Ca2LaY [P4mm] / PBEsol / density of states within about 0.2 eV of the Fermi level: 1.343 states/eV per atom / mean Fermi velocity: 1.930 10⁵ m/s / shear modulus (Hill average): 13.66 GPa / Young's modulus (Hill average): 34.63 GPa / elastic constant C11: 48.52 GPa / elastic constant C12: 5.27 GPa
D019 WIr3 [P63/mmc], point defect Ge_{W}, substitution level 1/6 / PBEsol / substitution energy: 1.14 eV
Pt9Sn2Sb [P4/mmm], point defect Fe_{Pt} (site 2 of 4), substitution level 1/18 / r²SCAN / density of states within about 0.4 eV of the Fermi level: 0.493 states/eV per atom / spin polarisation near the Fermi level: -8.25 % / net spin moment of the cell: 2.63 μB / largest spin moment on one atom: 3.109 μB
NbVMo2Se6Te2 [Imm2] / rev-vdW-DF2 / net magnetic moment: 0.11 μB per atom
MgV2O4 [I41/amd], point defect Ta_{Mg}, substitution level 1/4 / r²SCAN (remark: not the ground state) / lattice constant a: 5.955 Å / lattice constant c: 8.631 Å / mean distance from the doped site to its 4 nearest neighbours: 1.877 Å / change in volume per atom: 3.576 %
ordered InSe0.5S0.5 [Pmn21], isolated sheet, 1-layer / r2SCAN+D3(BJ)-ATM+SOC / electron affinity: 4.26 eV
K2TeBr4I2 [C2/m] / PBEsol / bulk modulus: 11 GPa
Ba2Au6AgZn [C2/m] / HSE06 / density of states within about 0.2 eV of the Fermi level: 0.300 states/eV per atom
Pd15SeTe16 [P-3m1] / PBEsol / density of states within about 0.4 eV of the Fermi level: 0.518 states/eV per atom
Mg6S5Se [C222] / HLE17 / calculated band gap: 4.36 eV
Ca2Pt2Pd2P3(100) slab [I-4m2], film thickness 6.1 Å / HSE06 / calculated band gap: 0.00 eV
NbRuCu(110) slab [I4mm], film thickness 6.8 Å / PBEsol / work function: 4.72 eV
Na2CrO4 [I-42m], neutral point defect V_{Cr}, 28 atoms/cell / LDA / net spin moment of the cell: 6 μB / largest spin moment on one atom: 0.915 μB
Ca2Al2Se5 [P-3m1], point defect P_{Se} (6-fold site), substitution level 1/20 / r2SCAN+D3(BJ) / lattice constant a: 3.980 Å / lattice constant c: 16.74 Å / mean distance from the doped site to its 6 nearest neighbours: 2.878 Å / change in volume per atom: -0.412 %
RuPd5GeSi2 [Amm2], (110) surface, 6.9 Å film / rev-vdW-DF2 (remark: doubtful: it includes the strain energy of another functional's geometry) / surface energy: 1.77 J/m²
KV5S8 [C2/m], neutral V vacancy (site 2 of 3), 28-atom cell, from the pure elements / PET-OMat-S (machine-learned potential) / formation energy: 2.43 eV
Ti2WCu4Al(010) slab [P21/m], film thickness 6.7 Å / HSE06 (remark: doubtful: it includes the strain energy of another functional's geometry) / surface energy: 1.99 J/m²
Ta2CrB6 [P6/mmm], point defect C_{B} (site 1 of 2), substitution level 1/24 / r²SCAN / lattice constant a: 3.047 Å / lattice constant c: 9.764 Å / mean distance from the doped site to its 3 nearest neighbours: 1.723 Å / change in volume per atom: -0.326 %
CaCu2O3 [Pmmn], Pb substituting for Cu, 1 in 16 / r²SCAN / mean distance from the doped site to its 4 nearest neighbours: 2.339 Å / change in volume per atom: 2.343 %
Pt8Cu3AgGa4 [Immm] / r²SCAN / density: 15.52 g/cm³ / mean distance to the nearest neighbour: 2.642 Å / lattice constant a: 5.695 Å / lattice constant b: 7.050 Å / lattice constant c: 11.40 Å / mean distance from Cu to its 12 nearest neighbours: 2.721 Å
Co3PdNi2(101) slab [P4/mmm], film thickness 9.8 Å / HISS / work function: 4.26 eV
BaRuV2O8(10-10) slab [P-3m1], film thickness 14.3 Å / MACE-MPA-0 (machine-learned potential) / surface energy: 0.93 J/m²
MnZn2N3(100) slab [Cmc21], film thickness 9.4 Å / HSE03 (remark: not the ground state) / net magnetic moment: 0.33 μB per atom
LaCuIrGe2(100) slab [I-4m2], film thickness 6.3 Å / rev-vdW-DF2 / density of states within about 0.2 eV of the Fermi level: 0.464 states/eV per atom
Ti2AlC [R-3m], neutral C vacancy, 28-atom cell / r2SCAN+rVV10 / density of states within about 0.4 eV of the Fermi level: 0.522 states/eV per atom
InCoF6 [R-3], neutral point defect In_{i}, 32 atoms/cell / r²SCAN (remark: doubtful: the cells may differ in a second way, such as a distortion that only some of them made, so their differences needn't come from the stated change) / density of states within about 0.4 eV of the Fermi level: 0.180 states/eV per atom
CdHg2Se3(010) slab [Cc], film thickness 19.5 Å / r²SCAN / ionization potential: 5.55 eV
BaSrAg2Sb2 [P-3m1], neutral Ag vacancy, 24-atom cell, from the pure elements / PBEsol / formation energy: 0.63 eV
IrZnIn2(0001) slab [P63/mmc], film thickness 8.6 Å / BEEF-vdW / density of states within about 0.2 eV of the Fermi level: 0.500 states/eV per atom
Hf2ZrAlN [Cmc21] / r²SCAN / density of states within about 0.4 eV of the Fermi level: 0.484 states/eV per atom / shear modulus (Hill average): 103.7 GPa / Young's modulus (Hill average): 254.7 GPa / energy of mixing from Hf3AlN and Zr3AlN in the Cmcm structure: 0.125 meV/atom / Poisson's ratio (Hill average): 0.228 / longitudinal speed of sound in a polycrystal: 5.539 km/s
Pt3Se4 [R-3m], neutral point defect N_{i}, 28 atoms/cell / rVV10 / density of states within about 0.4 eV of the Fermi level: 0.413 states/eV per atom
MgNiO3(100) slab [Pnma], film thickness 5.1 Å / r2SCAN+rVV10 / calculated band gap: 0.59 eV